At the DFT (r2SCAN) level, orthorhombic LaMg2GaN (Cmcm) shows a 5d-projected local density of states at the Fermi level per eV per lanthanum atom of 0.26, a 4f-projected local density of states at the Fermi level per eV per lanthanum atom of 0.038, a 4s-projected local density of states at the Fermi level per eV per gallium atom of 0.026, a 4p-projected local density of states at the Fermi level per eV per gallium atom of 0.47 and a 2p-projected local density of states at the Fermi level per eV per nitrogen atom of 0.035.

At the DFT (r2SCAN) level, Ni5GaAs2 (Immm) (remark: metallic, and in good metals electrons carry most of the heat) shows a Pugh ratio (K/G) of 2.65, a longitudinal sound velocity of 5.51 km s⁻¹, a shear-wave speed c_s of 2.76 km s⁻¹, a Debye sound velocity v_D of 3.10 km s⁻¹, a T_Debye of 396 K and a lower limit of lattice thermal conductivity of 1.1 W/(m·K).

At the DFT (r2SCAN) level, Zr5Cd3 (P4/mmm) shows an unscreened plasma energy of the conduction electrons of 3.75 eV, a smallest eigenvalue of the unscreened plasma frequency tensor of 2.30 eV, a lowest-energy plasmon of 13.08 eV, a −ε′/ε″ (633 nm) of 0.13, a solar absorptivity of the opaque material of 41 % and a visible transmittance T_vis at a film thickness of 10 nm of 25 %.

According to r2SCAN+rVV10, trigonal AuNb2Se4 (P3m1) has a nearest-neighbour bond length d(Au–Se) of 2.43 Å and a nearest-neighbour bond length d(Nb–Se) of 2.59 Å.